First-principles data

Compound & Space group & System & Method & Remark & Theoretical E$_g$ [eV] & measured \\
\hline
HfZrPdS$_6$ & P1, No. 1 & -2% (010) biaxial strain & HSE06+D3 & - & 1.3 & - \\
CdBi2S4 & R-3m & -0.75% uniaxial strain along [1-100] & HSE06+D3 & - & 1.7 & - \\
CdTeMoO6 & P21212 & - & GW (G0W0 from r2SCAN) & - & 4.8 & CdTeMoO6 (tetragonal, P-421m): band gap 3.59 eV \\
Pb$_7$SnSe$_8$ & Fm$\bar{3}$m, No. 225 & fixed Pb$_7$SnS$_8$ cell & mBJ & doubtful: so small a gap may close between the k-points & 0.1 & - \\